Calculations on an O atom (bonded to 1 In, 1 Ga and 1 Zn; 2.74 Å from the defect) at an O vacancy (charge 0; the missing O was bonded to 2 Ga and 1 Zn; nearest metals Ga at 1.4 Å, Zn at 1.4 Å, Ga at 2.1 Å, Zn at 3.5 Å and Zn at 3.6 Å) in amorphous InGaZnO4 (cooled at 3 K/ps) with r2SCAN (remark: not checked against measurements; a learned potential made the glass; with the core hole its sign may differ) yield an initial-state ΔBE(O 1s) vs. the O mean in the defect-free film of -0.44 eV and an O 1s BE shift (initial state only, same atom, defective minus pristine) of -0.37 eV.